Simulation summary

Formula  Space group  Functional  Rigidity modulus [GPa]  Tensile modulus [GPa]
Sr3SnSeS3  Cm  r²SCAN  25  62
Sc6Ta3C6S2Cl  P-3m1  r²SCAN  120  291
silver tellurite  No. 14  r²SCAN  8  23
Ba-La-Ga compound BaLa3Ga4  No. 11  r²SCAN+rVV10  20  51
LiCa2CeSeS3  No. 62  r²SCAN  30  74
Sc4Hf2C5 (scandium hafnium carbide)  No. 12  PBEsol  105  251
Zr-Co compound Zr5Co4  No. 217  r²SCAN  52  136
Cd2Sb2AsI  No. 15  r²SCAN+rVV10  19  48
ZrAs2O5  No. 2  r²SCAN+rVV10  35  86
Y2PaRu  Pnma  r²SCAN  32  82
W2Be3Si (tungsten beryllium silicide)  No. 212  r²SCAN  157  385
MgBe2Te3  Cc  r²SCAN+rVV10  27  69
Ac2Al9  I4/mmm  r²SCAN  27  73
Cs2RuIr7Te16 (cesium ruthenium iridium telluride)  No. 6  r²SCAN+rVV10  37  95
BaLaMgWO5N  No. 1  r²SCAN  76  190
Y2Te3  Fddd  r²SCAN  22  54
yttrium arsenide  No. 194  r²SCAN+rVV10  17  48
CaMgSiS4  Pnma  r²SCAN  22  59
Ba3Be2ZnSi3 (barium beryllium zinc silicide)  No. 189  r²SCAN  36  87
SrAl2ThO6 (strontium aluminum thorium oxide)  No. 63  r²SCAN  129  318
Gd3BiO3 (gadolinium bismuth oxide)  No. 12  r²SCAN  44  114
Y-Ni compound Y6Ni23  No. 160  r²SCAN  62  163
TlZr4Te5  P3m1  r²SCAN+rVV10  41  102
BiMg2VO6 (bismuth magnesium vanadium oxide)  No. 62  r²SCAN  43  111
Ba6RuPo2  No. 225  r²SCAN+rVV10  9  23
Sr4Ca9Cd4O17 (strontium calcium cadmium oxide)  No. 123  r²SCAN  57  142
La12Mo11O36  P-1  r²SCAN+U  64  168
RhSiAsP  No. 4  r²SCAN  90  224
Li6BaCd2O6 (lithium barium cadmium oxide)  No. 148  PBEsol  46  118
Mo-Cr compound MoCr2  No. 227  r²SCAN  60  168
chernovite (yttrium arsenate)  -  r²SCAN  60  157
zinc-blende magnesium telluride  -  r²SCAN  14  36